Calculated properties

## Ge dangling bond (backed by three Ge) with added NH2 near the Al2O3/Ge(001) interface, at a depth of 0.5 Å in Ge, measured from interface 2 between its lower (001) face and Al2O3
DFT-HSE06 results
remark: one site in one model; the site was built around H, so may be tight; a lower structure may be missing; its depth differs with its charge; not checked against measurements
binding energy (positive if bound) relative to a free NH2 radical (charge 0 before and after): 2.71 eV
binding energy (positive if bound) relative to a free NH2 radical (Fermi level at the VBM of Ge): 2.71 eV
binding energy (positive if bound) relative to a free NH2 radical (Fermi level at mid-gap of Ge): 2.45 eV
binding energy (positive if bound) relative to a free NH2 radical (Fermi level at the CBM of Ge): 2.12 eV